vdW-DF3-opt2 run on FeInRuTa [F-43m] finished: density of states N(E) averaged over approximately EF ± 0.2 eV = 0.229 states/eV per atom, mean Fermi speed = 2.248 10⁵ m/s, Hill-averaged shear modulus GH = 104.5 GPa, E_VRH = 271.2 GPa, C11 = 351.8 GPa, C12 = 159.7 GPa
r²SCAN run on TiHgS2 [R-3m] finished: V/N = 22.2 Å^3/atom